We ran HSE06 on r2SCAN+rVV10 geometries on tetragonal (P42/nmc) HfO2 with Y on 6.25% of the cation sites and W on 3.12% of the cation sites (stress-free, one quasi-random Hf29Y2WO64 cell) (remark: not checked against measurements) and found that its computed energy gap (counting any defect levels) is 4.36 eV. We ran r2SCAN with semicore states on an In atom (bonded to 5 O at 2.06 to 2.21 Å) in amorphous In-Zn oxide (In:Zn = 2:1) (defect-free, quenched sample 3) (remark: such values missed their lab check, which had only other elements; a learned potential made the glass; the sign means little, as η is near 1) and found that its C_Q (e²qQ/h) of ¹¹⁵In is 115 MHz. When the reaction Zn-O + H2O → Zn-OH + H-O of one molecule with one Zn-O bond in amorphous-phase ZnSnO3 (for cleavage of one typical 2.06 Å bond between the Zn under attack (bound to 4 O) and the departing O (bound to 3 Zn and 1 Sn, at 86°, 109° and 118° to that bond)) is calculated with transition-state theory on r2SCAN+rVV10 (remark: not checked against measurements; a learned potential made the glass; other bonds change too; the search is unsure in glasses with a metal; no tunnelling or back reaction), the decadic logarithm of the rate in s⁻¹, normalised per bond, with the dissolved molecules in equilibrium with 1 bar of gas at 400 °C is -2.9 and the decadic logarithm of the rate in s⁻¹, normalised per bond, with the dissolved molecules in equilibrium with 1 bar of gas at 900 °C is 0.4. We ran transition-state theory with Eckart tunneling on r2SCAN-D4//ωB97X-D3(BJ) on the gas-phase ligand exchange RhH(CO)4 + In(CH3)3 → Rh(CH3)(CO)4 + InH(CH3)2 (remark: not checked against measurements; a far lower saddle may exist) and found that its log10 of the high-pressure-limit rate constant (cm³ molecule⁻¹ s⁻¹) at 100 °C is -39.8, its log10 of the high-pressure-limit rate constant (cm³ molecule⁻¹ s⁻¹) at 200 °C is -34.7, its log10 of the high-pressure-limit rate constant (cm³ molecule⁻¹ s⁻¹) at 300 °C is -31.3 and its log10 of the high-pressure-limit rate constant (cm³ molecule⁻¹ s⁻¹) at 400 °C is -28.9. We ran RPBE//rev-vdW-DF2 on decomposition of adsorbed CHCHCCHCHCO to adsorbed CHCHCCHCH and adsorbed CO on the Rh(100) surface and found that its activation energy from the adsorbed reactant is 0.30 eV. We ran HSE06-D3(BJ) on r2SCAN+rVV10 geometries on a bilayer of ZrSSe (S-Zr-Se from the bottom) on SnS2 sliding from AbC AbC to AbC BcA stacking (sites lettered from the bottom, anions in capitals, strained to a common lattice) (remark: not checked against measurements) and found that its shift in the vacuum electrostatic potential step, Δ(V_above − V_below) is 5.6 mV and its 2D switchable OOP polarization (half the absolute change in dipole moment per area) is 0.025 pC/m. When Co2(CO)8/SiH2I2 thermal ALD of CoSi2 (Co2(CO)8 dosed first) on Co/Si-terminated CoSi2(110) (doses: 10 Pa for 2 s then 100 Pa for 10 s, with 5 s purges) is calculated with a mean-field microkinetic model on optB88-vdW//rev-vdW-DF2 (worse than guessing on published processes) (remark: this model missed its lab check; growth from the precursor alone may be false; the model has no sink for the precursor's carbon, so any that stays limits growth; self-limited growth, with solid C favoured; the amount may depend on the film's assumed reach), the net Co growth per cycle at 100 °C is 23 atoms/nm² and the net Si growth per cycle at 100 °C is 47 atoms/nm². We ran TASK on r2SCAN geometries on heavily O-doped 4H-SiC (P6_3mc) with 2.78% substitution on the C sublattice (1.3×10²¹ cm⁻³) (ordered neutral k-site dopants, 4 Si neighbors, undoped-host lattice (r2SCAN), site sym. m, w/o SOC) (remark: not checked against measurements; another form is close in energy, and other methods may prefer it) and found that its conduction electron group velocity as a fraction of the undoped band's at the filling level for one electron per dopant atom, corrected for folding by the dopant superlattice is 0.87, its conduction-band unfolding weight at the nominal Fermi energy for one electron per impurity is 74 %, its relative O weight in conduction-band states at the one-electron-per-dopant filling level is 1.3 % and its projected weight of the undoped conduction band on the atom to be replaced, at the level one electron per dopant would reach is 1.4 %. We ran r2SCAN+rVV10 on the etch step (*Cl)2(*O)2AlCl → the surface without it + AlCl3(g) (AlCl3 leaving; once the site has reacted with 3 HCl) on bare α-Al2O3(1-102) (1.22 nm² cell) (remark: not checked against measurements; a lower path may exist; the products lie above the transition state; the saddle covers only part of the step) and found that its kinetic barrier is 0.25 eV. We ran DD-r2SCAN + one-dimensional multiphonon theory with HSE06 coupling on interstitial Ti (Ti_i) in zinc-blende gallium monoarsenide (F-43m, No. 216) (net spin moment: 2 μB for charge +2, 3 μB for charge +1) (remark: from an extrapolated curve; other routes probably dominate; depends on where the coupling is taken; such values missed their lab check badly, and real capture can be far faster) and found that its hole capture cross section by direct multiphonon emission at 300 K for the defect in charge state +1 is 7.6e-22 cm². When a substitutional Fe impurity at the Si site (FeSi) in cubic trimolybdenum silicide (Mo3Si) (Pm-3n, No. 223) (rich limits from the elemental reference phases or the onset of spontaneous vacancy formation, neglecting secondary compound phases) is calculated with optB86b-vdW on r2SCAN geometries (remark: not checked against measurements), the defect formation energy of dissolved Fe, Mo-rich chemical potentials, bulk Fe reference is 0.31 eV and the defect formation energy of dissolved Fe, Si-rich chemical potentials, bulk Fe reference is 1.53 eV. When Mo((CH3)3CN)2(N(CH3)2)2* → Mo((CH3)3CN)2(N(CH3)2)* + N(CH3)2* on Mo(110) at an B precoverage of 24.0 nm⁻² (supercell area of 1.75 nm²) is calculated with rev-vdW-DF2 (remark: the search may have missed a lower arrangement of the layer), the imaginary frequency of the transition state (magnitude, rigid slab) is 246 1/cm, the Q_ads^TS (Bader, net) is -0.79 e and the ΔZPE‡ (forward) is -0.04 eV. When the N-Al pair (NO–AlGe) in hexagonal germanium(IV) oxide (charge +1, spin 1/2, about C1 symmetry, nucleus: Ge with 4 O at 1.71 to 1.77 Å, 4.21 Å from the atom with the most spin) is calculated with r2SCAN on HSE06 geometries, the Voronoi spin population of the atom is 0.003 electrons. We ran optB88-vdW//rev-vdW-DF2 on the reaction Ta(N(CH3)2)5(g) + (CH3)2NNH2(g) → TaN(s) + 4 HN(CH3)2(g) + 2 CH3NCH2(g) (remark: this method missed its lab check, putting depositions too far uphill) and found that its electronic contribution to the reaction energy is 0.31 eV, its ΔG at 200 °C with each gas at 1 bar is -3.05 eV, its ΔG at 300 °C with each gas at 1 bar is -3.70 eV and its ΔG at 400 °C with each gas at 1 bar is -4.34 eV. When a surface Co atom (bonded to 9 Co, and to Cl of the adsorbate; 0.1 Å above the adsorbate-free surface's top heavy atom; one of 3 alike) beside the adsorbed product of the step MoO2Cl2 → MoO2Cl* + Cl* on uncovered (0001) face of cobalt (adsorbate coverage of 1.19 per nm²) is calculated with PBEsol ΔSCF on r2SCAN+rVV10 geometries (remark: its lab check passed, but had no case like this; the product may have lower forms; about the mean of a spin-split line), the Co 2p3/2 binding energy shift relative to the substrate peak is -0.22 eV. We ran PBE0-D3(BJ)/SMD//B3LYP-D4 on the aqueous HF + H3PO4 etch step that breaks the Si-N bond of the SiCN model cluster Si(CH3)(NH2)2-NHSiH3 (3 additional explicit water molecules, 1 M preassociated etchant, associative pathway) (remark: this method missed its lab check; probably overstates the barrier, as another protonated group would leave first; another of the molecules may react from a side branch more easily; ωB97M-V's Si-N barriers are far below those from measured etch rates) and found that its overall free-energy barrier ΔG‡ (25 °C, largest climb from the reactants or any earlier minimum) is 43.7 kJ/mol and its log10 of the reaction rate per bond in 1/s from the Eyring equation at 25 °C with the preassociated etchant complex at 1 M is 5.1.